HfCu3O5 [No. 2] by r2SCAN -> mass per unit volume 7.68 g/cm³, energy relative to the most stable decomposition products 44 meV per atom, cohesive energy Ec 5.32 eV per atom
Cu3W [No. 2] by r2SCAN -> energy relative to the most stable decomposition products 47 meV per atom, cohesive energy Ec 4.87 eV per atom
GaMnLa [No. 129] by r2SCAN -> largest atomic magnetic moment 3.96 μB, magnetisation μ0M 0.00 T, modulus of the electron spin polarization P(EF) 0.00 %, ferromagnetic stabilization energy relative to the lowest competing magnetic order -87 meV per magnetic atom
Au6AlSi [Pmc21] by r2SCAN -> mean atomic volume 18.0 Å³/atom
WCu2O6 [No. 136] by r2SCAN+U -> largest atomic magnetic moment 0.99 μB, magnetisation μ0M 0.00 T, ferromagnetic stabilization energy relative to the lowest competing magnetic order -82 meV per magnetic atom
Fe4Re [No. 69] by r2SCAN -> mean atomic volume 12.5 Å³/atom
Cs4BiCu6SbF22 [Cm] by r2SCAN+U -> bulk modulus B0 36 GPa
PtNi2F6 [No. 136] by r2SCAN+U -> computed smallest direct gap 2.02 eV
nickel polonide (NiPo) [No. 129], (100) surface, no spin by r2SCAN+rVV10 -> surface energy γ 0.43 J/m2
LaAl2Si2 [I4/mmm] by r2SCAN -> magnetic moment per atom 0.00 μB per atom
MgNa2F4 [No. 139] by r2SCAN+rVV10 -> shear modulus 37 GPa, elastic modulus 93 GPa
BiCu2V [No. 25] by r2SCAN+rVV10 -> mean atomic volume 16.9 Å³/atom
strontium dicarbide (SrC2) [No. 13] by r2SCAN -> bulk modulus B0 64 GPa
TiInPbS4 [No. 62] by r2SCAN -> formation energy from the elements -1.02 eV per atom
PdVSb2 [No. 164], double counting: fixed, bands: r2scan, kelvin: 600 by r2SCAN+DMFT at 600 K with a fixed double counting -> magnetic-ion share of the DMFT DOS at the gap edge where that share is smaller (0 if gapless or if a wide band sets the gap) 0.00 %
CoRb2O3 [No. 64] by HSE06 -> computed smallest direct gap 3.12 eV